Simulation summary

Task: estimate the HSE06 + Boltzmann transport with a constant relaxation time result for Hf2Au (I4/mmm) (r2SCAN structure) (remark: the same calculation in r2SCAN missed its lab check on Hall coefficients for a constant mean free path).
Answer: low-field Hall coefficient R0 for H ∥ a at T = 295 K 8.83 ×10⁻¹⁰ m³/C, ordinary part of the weak-field Hall coefficient at 295 K for H//c (RH < 0 if electron-like) 1.40 ×10⁻¹⁰ m³/C and 295 K ordinary Hall coeff. (low field, avg. over directions, − for electrons, + for holes) 6.35 ×10⁻¹⁰ m³/C